Calculated properties

- rhodium [Fm-3m, no. 225], foreign Co atom on the (111) crystal face, fcc-site adsorption of atomic Co on the terrace, line density 1 per 8.0 Å of step, non-reconstructed (332) vicinal face with close-packed B steps (triangular risers), 12.3 Å terrace width: GGA-PBEsol (remark: not checked against measurements; on a coarse k-mesh) energy above the most favorable adatom position on the terrace 0.10 eV